Calculated properties

compound & symmetry & method & result \\
\hline
Ba2OsH6 & Fm-3m & r2SCAN+D3(BJ)-ATM & volume 14 Å³/atom \\
In2Ga2TeS5 & Cm & r2SCAN+D3(BJ) & mean distance from S to its nearest neighbour 2.289 Å; mean distance from Te to its nearest neighbour 2.574 Å \\